Simulation summary

* diffusion of the Si vacancy along the coincidence interface of B20 CoSi(001) with Ti(0001), 6:15 coincidence cell, rotation angle 0°, Ti strained by 3.4% and -0.5%: RPBE (remark: the same calculation in r2SCAN missed its lab check; an idealized interface; metastable, as the host can rebuild around the defect; not relaxed in its magnetic state; the interface was relaxed in a higher electronic state) E$_{segr}$ vs the same defect in bulk CoSi (<0 = bound) -0.67 eV